| Formula | Symmetry | Case | Functional | Result |
|---|---|---|---|---|
| Sc$_2$PbGe | Pm, monoclinic | - | DFT-PBEsol | density of states N(E) averaged over approximately E$_F$ ± 0.4 eV 0.575 states/eV per atom; highest Γ-point phonon frequency of the simulation cell 241.3 cm^-1; E$_{mix}$ (ref. ScPb and ScGe, both Cmcm) 78.61 meV atom⁻¹ |
| TiSnPtSe$_6$ | P312, trigonal | under 1.5 GPa | r²SCAN+rVV10 | frequency of the lowest Γ-point optical mode (negative values denote imaginary frequencies) -87.69 cm^-1 |